First-principles data

Fe2Co3, (0001) thin film, approximately 10 Å thick, {111} in cubic notation, with nickel replacing the outermost iron; PBEsol; density of electronic states g(E) within roughly 0.2 eV on either side of the Fermi level: 1.158 states/eV per atom; spin polarization near the Fermi level: -72.87 %; max. atomic spin moment ms: 1.756 μB
CoPtPdNi in I-4m2, no. 119; SOGGA; density of electronic states g(E) within roughly 0.2 eV on either side of the Fermi level: 1.255 states/eV per atom; Fermi-surface average of vF: 2.831 10⁵ m/s; spin polarization near the Fermi level: -62.78 %; max. atomic spin moment ms: 1.918 μB
BaMg5Pt2 in Immm; PBEsol; density of electronic states g(E) within roughly 0.2 eV on either side of the Fermi level: 0.531 states/eV per atom; Voigt–Reuss–Hill shear modulus: 22.90 GPa; E_Hill: 59.20 GPa; Poisson's ratio (Hill): 0.292; polycrystalline longitudinal sound velocity: 3.654 km/s; polycrystalline transverse sound velocity: 1.979 km/s
Mo2Ru3Ni in P3m1, no. 156, (11-20) surface, slab thickness = 8.1 Å; PBEsol; density of electronic states g(E) within roughly 0.2 eV on either side of the Fermi level: 1.189 states/eV per atom
Ba5Mg4Ga, (110) film, about 9 Å thick ({110} on the underlying cubic axes), with Sn for the outermost Ga; HSEsol; density of electronic states g(E) within roughly 0.2 eV on either side of the Fermi level: 0.802 states/eV per atom
Pt2Pd2Sn, (100) thin film, ~9 Å thick ({100} of the parent tetragonal lattice), outermost Pd replaced by Co; HSE06; density of electronic states g(E) within roughly 0.2 eV on either side of the Fermi level: 0.421 states/eV per atom; spin polarization near the Fermi level: -0.68 %; max. atomic spin moment ms: 2.546 μB
Sc6CN2 in C2/m, no. 12, (100) surface, slab thickness = 20.6 Å; PBEsol; density of electronic states g(E) within roughly 0.2 eV on either side of the Fermi level: 0.697 states/eV per atom
Ba3LaS4 in P2/c, no. 13, (010) surface, slab thickness = 8.7 Å; PBEsol; density of electronic states g(E) within roughly 0.2 eV on either side of the Fermi level: 0.366 states/eV per atom
ZrIr2In in I4/mmm, (100) surface, 4.3 Å film; vdW-DF-C09 (remark: doubtful); density of electronic states g(E) within roughly 0.2 eV on either side of the Fermi level: 0.671 states/eV per atom
ScPt2In, (110) thin film, ≈7-Å-thick layer; LDA; density of electronic states g(E) within roughly 0.2 eV on either side of the Fermi level: 0.347 states/eV per atom
Ti4NbGa3 in I4/mmm; PBEsol; density of electronic states g(E) within roughly 0.2 eV on either side of the Fermi level: 0.469 states/eV per atom; Voigt–Reuss–Hill shear modulus: 57.38 GPa; E_Hill: 150.9 GPa; C11: 232.2 GPa; C12: 42.87 GPa; C13: 127.0 GPa
MgTi2Pt2 in P4/mbm, no. 127, (100) surface, slab thickness = 11.3 Å; HSE12s; density of electronic states g(E) within roughly 0.2 eV on either side of the Fermi level: 0.517 states/eV per atom
dicalcium cuprate (Ca2CuO3) in Immm, no. 71, (100) surface, slab thickness = 8.1 Å; HSE06; density of electronic states g(E) within roughly 0.2 eV on either side of the Fermi level: 0.199 states/eV per atom
VMo3 in Fm-3m, (110) surface, 6.5 Å film; r²SCAN (remark: doubtful); density of electronic states g(E) within roughly 0.2 eV on either side of the Fermi level: 1.113 states/eV per atom
EuPdGe3 in I4mm, no. 107; r²SCAN (remark: doubtful); density of electronic states g(E) within roughly 0.2 eV on either side of the Fermi level: 0.499 states/eV per atom; spin polarization near the Fermi level: 28.85 %
TaIr5 in Cmmm, (100) surface, 7.7 Å film; HSE12s; density of electronic states g(E) within roughly 0.2 eV on either side of the Fermi level: 0.731 states/eV per atom